Calculated properties

Calculations on Na4CaPbIn2SeS7 in Pm with DFT (r2SCAN) yield a bulk modulus K of 46 GPa.

With r2SCAN+rVV10, we obtain for La5Sb4Te3 in I4/mmm a volume per atom of 33.2 Å3/atom.

With DFT (r2SCAN), we obtain for CuSiAsS (0001) in P3m1 (remark: may be polar) a surface formation energy of 0.52 J/m2.

Calculations on Hf3N4H2 in R-3m with DFT (r2SCAN) yield a magnetic moment of 0.00 μ_B/atom.

With DFT (r2SCAN), we obtain for BaCo2P2 in I4/mmm (nonmagnetic calculation) a calculated bandgap of 0.00 eV.

Calculations on Na4Ca2GeSe2 in P-3m1 with hybrid DFT (HSE06) yield a calculated min. direct gap of 0.92 eV and a calculated fundamental gap including spin–orbit effects of 0.77 eV.

With DFT (r2SCAN), we obtain for Zr20PbBiSb12N2 in P31m a bulk modulus K of 105 GPa.

With DFT-PBEsol, we obtain for RbZr2OTe2 in P4/mmm a magnetic moment of 0.00 μ_B/atom.

With the study of doping limits (r2SCAN, against HSE06's band edges), we obtain for Li3Ga2N3 in R-3m an n-type doping limit below the conduction band minimum of 0.52 eV.

Calculations on Rb2Hf6N9 in R-3 with DFT (r2SCAN) yield an enthalpy of formation of -1.55 eV atom⁻¹.

With DFT (r2SCAN), we obtain for Sr3Al10Si2 (116) in I4/mmm an electron work function of 3.81 eV.

With hybrid DFT (HSE06), we obtain for NaY2F7 in R-3m a calculated bandgap of 9.28 eV.